Computed values

Pnma LaScO3(001) on Fm-3m Ni(110) by r2SCAN+rVV10 (remark: this method missed its lab check) => static dielectric constant κ of the film's parent bulk crystal perpendicular to the interface 29.9, bulk ε_∞ of the film material along the surface normal 4.74
LaLuO3(100) on an Au(110) substrate by r2SCAN+rVV10 (remark: this method missed its lab check) => static dielectric constant κ of the film's parent bulk crystal perpendicular to the interface 25.0, bulk ε_∞ of the film material along the surface normal 4.44
YScO3(001) on a Ta(110) substrate by r2SCAN+rVV10 (remark: this method missed its lab check) => static dielectric constant κ of the film's parent bulk crystal perpendicular to the interface 23.9, bulk ε_∞ of the film material along the surface normal 4.44
Pnma SrZrO3(010) on P63mc MoN(10-10) by r2SCAN+rVV10 (remark: this method missed its lab check) => static dielectric constant κ of the film's parent bulk crystal perpendicular to the interface 36.0, bulk ε_∞ of the film material along the surface normal 4.25